Computed values

BaNd<sub>2</sub>NiO<sub>5</sub> (Immm), (011) slab, half a layer of Ba termination above O, from the bulk band edges | HSE06 (remark: 4f levels left out) | EA: 0.14 eV
Ca<sub>2</sub>Nb<sub>2</sub>O<sub>7</sub> (Cmc2<sub>1</sub>), (110) slab, CaO termination above O, from the bulk band edges | HSE06 | EA: 2.60 eV
LaBiO<sub>4</sub> (C2/c), (010) slab, 2 O termination above La, from the bulk band edges | r2SCAN | EA: 5.94 eV
SrCrP<sub>2</sub>O<sub>7</sub> (P2<sub>1</sub>/c), (001) slab, O termination above Sr, from the bulk band edges | HSE06 | EA: 0.89 eV
LaSc(PO4)2 (P-3m1), (10-12) surface, ending in O over PO3, from the bulk band edges | HSE06 | EA: 2.57 eV
KY(SeO3)2 (Pnma), (101) surface, ending in O over 2 K, from the bulk band edges | HSE06 | EA: 0.68 eV
antifluorite Rb<sub>2</sub>Se, (110) slab, half a layer of Rb<sub>2</sub>Se termination above Rb<sub>2</sub>Se, from the bulk band edges | r2SCAN+rVV10 | EA: 1.62 eV
MgCd<sub>7</sub>Te<sub>8</sub> (F-43m), (210) slab, half a layer of Te termination above 4 Cd, from the bulk band edges | HSE06 | EA: 4.54 eV